At the HLE16 level, LiCu3TiTe4 (P-43m) (remark: doubtful) shows an average electron effective mass of 2.01 m0.
According to BEEF-vdW, PbCdSSe (P6_3mc) has an average electron effective mass of 0.25 m0.
At the DFT (r2SCAN) level, ordered MgSe0.4Te0.6 (R3m) shows an average electron effective mass of 0.23 m0.
According to DFT-PBEsol, NaIBr2 (P6_3/mmc) has an average electron effective mass of 0.40 m0.
According to DFT (r2SCAN), Ba2MgTe2Cl2 (I4/mmm) has an average electron effective mass of 0.46 m0.
At the DFT (r2SCAN) level, RbK2ReO4 (I-4) (remark: doubtful) shows an average electron effective mass of 2.95 m0.
According to WC, TiSi3C4 (Amm2) (remark: doubtful) has an average electron effective mass of 0.55 m0.
According to DFT (r2SCAN), CsIF (I4/mmm) has an average electron effective mass of 1.09 m0.
According to r2SCAN+SOC, ordered ZnSe0.5Te0.5 (P3m1) has an average electron effective mass of 0.12 m0.
At the mBJ level, CsCdP (P4/nmm) shows an average electron effective mass of 0.31 m0.
At the DFT (r2SCAN) level, In2CN2O2 (P6_3/mmc) shows an average electron effective mass of 0.41 m0.
According to DFT (LDA), BaCdBiH (P3m1) has an average electron effective mass of 0.07 m0.